| Compound | Space group | Case | Method | Volume [Å³/atom] |
|---|---|---|---|---|
| SiAsCl | Ima2, #46 | at 0.5 GPa | PBE+D3(BJ) | 26 |